Within r2SCAN meta-GGA, triclinic Tl$_3$ReO$_6$(102) (space group P$\bar{1}$, No. 2) is found to have a surface formation energy of 0.2 J/m2. Within r²SCAN+rVV10, hexagonal ordered W$_{0.5}$Mo$_{0.5}$S$_2$(0001) (space group P$\bar{6}$, No. 174) is found to have a surface formation energy of 0.2 J/m2. 4H-aluminium nitride(21$\bar{3}$0) (space group P6$_3$mc, No. 186) was studied in r2SCAN meta-GGA, where its surface formation energy equals 2.6 J/m2. Within r2SCAN meta-GGA, the (100) surface of CsMgBi (space group P213) is found to have a surface formation energy of 0.3 J/m2. Within GGA-PBEsol, orthorhombic MgHfNbN$_3$(010) (space group Imm2, No. 44) is found to have a surface formation energy of 1.5 J/m2. tetragonal ordered Ge$_{0.75}$Si$_{0.25}$S$_2$(112) (space group I$\bar{4}$, No. 82) was studied in r²SCAN+rVV10 (remark: may be polar), where its surface formation energy equals 0.7 J/m2. Within r2SCAN meta-GGA, the (22-1) surface of ThVN3 (space group C2/c) is found to have a surface formation energy of 1.2 J/m2. The (100) surface of LiSbO2 (space group C2/c) was studied in r²SCAN+rVV10, where its surface formation energy equals 0.2 J/m2.